Compound, Symmetry, System, Method, Result
orthorhombic VWB4 (vanadium tungsten boride), No. 47, -, DFT (r2SCAN), distance from W to its farthest first-shell neighbor 2.362 Å
triclinic W-Mo-Ni compound W2Mo2Ni, No. 1, (001) plane strained biaxially by -1.5%, DFT (r2SCAN), distance from W to its farthest first-shell neighbor 3.171 Å; strain perpendicular to the (001) plane 2.085 %
Ca3WO6, P21/c, +1.5% biaxial strain in the (100) plane, hybrid DFT (HSE06), distance from W to its farthest first-shell neighbor 1.936 Å; strain perpendicular to the (100) plane -1.052 %
monoclinic W3CrO12 (tungsten chromium oxide), No. 8, (001) plane strained biaxially by +3%, DFT (r2SCAN), distance from W to its farthest first-shell neighbor 2.296 Å; strain perpendicular to the (001) plane -2.941 %
W5Te8, C2/m, +1.5% uniaxial strain along [001], DFT (r2SCAN), distance from W to its farthest first-shell neighbor 3.023 Å; average Poisson strain -0.321 %
monoclinic ZrWS3Se, No. 6, uniaxial strain ∥ [001]: +4.5%, r2SCAN+rVV10, distance from W to its farthest first-shell neighbor 2.581 Å; average Poisson strain -0.882 %
monoclinic W2S3 (tungsten sulfide), No. 11, (001) plane strained biaxially by -0.5%, DFT (r2SCAN), distance from W to its farthest first-shell neighbor 2.807 Å; strain perpendicular to the (001) plane 0.305 %
orthorhombic Nb-W-Mo compound NbW5Mo, No. 42, (010) plane strained biaxially by +1%, DFT (r2SCAN), distance from W to its farthest first-shell neighbor 3.247 Å; strain perpendicular to the (010) plane -0.809 %